tetragonal NiTiGe (P4/nmm), neutral Va_Ni, 24-atom cell
functional: r2SCAN+rVV10
density of states N(E) averaged over approximately EF ± 0.4 eV: 0.540 states/eV per atom

In2PdZr, (001) film, about 10 Å thick (on the ordered crystal's own axes), with Tl for the outermost In
functional: DFT-PBEsol
avg. NN distance rNN: 2.791 angstrom
vertical height h between the lowest and highest atoms: 10.09 angstrom
distance from a substituent to the closest unsubstituted atom of the slab: 3.050 angstrom

BaAuGe2 (Cmcm)
functional: PET-MAD-S 1.6 (machine-learned potential)
bulk modulus B: 60 GPa

HfZr5NbN7 (R3m), neutral Zr vacancy (site 2 of 5), 42-atom cell, from the pure elements
functional: DFT (r2SCAN)
formation energy E_f: 2.42 eV

tetragonal Al4Cu5(110) surface (I4/mmm), 5.6 Å film
functional: DFT (r2SCAN)
avg. NN distance rNN: 2.513 angstrom
slab thickness between the outermost nuclei: 3.550 angstrom
closest atom–atom distance: 2.504 angstrom

TaCo3 (I4/mmm), (100) surface, 7.2 Å film
functional: BEEF-vdW
remark: doubtful: it includes the strain energy of another functional's geometry
surface energy per unit area: 2.84 J m-2

tetragonal Co4Mn3Si (I4/mmm), Ti_Mn (site 1 of 2), 1 in 12
functional: MACE-MPA-0 (machine-learned potential)
substitution energy: -0.77 eV

LaZrGe (P4/nmm), neutral La interstitial, 24-atom cell
functional: DFT (r2SCAN)
displacement d_max of the most displaced host atom: 0.376 angstrom

La3Cu4Zn7 (C2/m)
functional: DFT-PBEsol
remark: doubtful: it relaxed to a cell whose proportions differ from the given one's by over 8%
density of states N(E) averaged over approximately EF ± 0.4 eV: 0.553 states/eV per atom

tetragonal NiPt2(001) surface (I41/amd), 11.4 Å film
functional: DFT (r2SCAN)
surface energy per unit area: 2.39 J m-2

MoAl (P4/nmm), (100) surface, 9.6 Å film
functional: DFT (r2SCAN)
surface energy per unit area: 2.71 J m-2

tetragonal Pt3CoCa2Si4 (P-4m2), neutral Co_Si (site 2 of 3), 30-atom cell, from the pure elements
functional: DFT (LDA)
remark: doubtful: it includes the strain energy of another functional's geometry
formation energy E_f: 1.63 eV

α-GeTe, Nb_Ge, 1 in 27
functional: PET-OMat-S (machine-learned potential)
substitution energy: 0.92 eV

trigonal KAsSeO6(11-20) surface (P312), 7.3 Å film
functional: DFT-PBEsol
surface energy per unit area: 0.57 J m-2

cubic ZnAuGe(110) surface (F-43m), 10.7 Å film
functional: optPBE-vdW
density of states N(E) averaged over approximately EF ± 0.2 eV: 0.283 states/eV per atom

Si2GeSn (R3m), neutral Ge vacancy (site 1 of 2), 32-atom cell, from the pure elements
functional: PET-OMat-S (machine-learned potential)
formation energy E_f: 1.67 eV